Calculated properties

## a free-standing (100) film of 5 cation layers cut from brookite (Pbca) TiO2, indexed on a 9.2 × 5.4 × 5.1 Å cell, bare
LDA on r2SCAN+rVV10 geometries results
remark: not checked against measurements; these methods wrongly put other TiO2 phases below rutile
energy relative to bulk rutile (P42/mnm): 397.8 meV per cation
energy of the parent bulk crystal relative to bulk rutile (P42/mnm): -31.7 meV per cation